Simulation summary

transition-state theory on rev-vdW-DF2//r2SCAN+rVV10 run on Mo(110) with a terrace Cl coverage of 0.9 nm⁻², etch step *Mo + *Cl → MoCl(g) (the Mo is an adatom, and takes Cl from the terrace), surface area of 1.12 nm² per cell (remark: not checked against measurements; a higher saddle may lie on the way; the products lie above the transition state) finished: log10 of the rate constant of crossing the barrier in s⁻¹ (25 °C) = 3.1, log10 of the rate constant of crossing the barrier in s⁻¹ (250 °C) = 7.3, log10 of the rate constant of crossing the barrier in s⁻¹ (600 °C) = 9.5
DFT-PBEsol run on polar orthorhombic ZrO2 (space group Pca2₁), (111) film, -1% biaxial strain, homogeneous switching with exchange of the polar and spacer layers (remark: not checked against measurements) finished: switching barrier = 40.2 meV per formula unit, spontaneous polarization (half the charge switched along c) = 56.7 μC/cm²
rev-vdW-DF2 run on pristine (001) facet of monoclinic-phase HfO2, ordered monolayer of the thiol C2H6S (R-SH → RS* + H*, R = ethyl, H* on a surface anion) (remark: this kind of calculation missed its lab check) finished: packing density with the lowest energy per molecule (out of 2.53 and 3.79) = 2.53 molecules/nm²
r2SCAN+rVV10 run on amorphous SiO2 of low density, one CO molecule, at one cell's bottleneck, in a ring of 8 Si and 8 O atoms, centred 2.76 Å from the nearest atom of the undisturbed glass, closest contact C to O 2.85 Å (remark: not checked against measurements; the glass is a bond-switching model) finished: barrier to permeation (highest point of the easiest path through the glass, relative to the free gas) = -0.14 eV, barrier to diffusion (highest point of the easiest path through the glass, relative to the lowest site) = 0.19 eV, zero-point correction to the barrier to permeation = 0.03 eV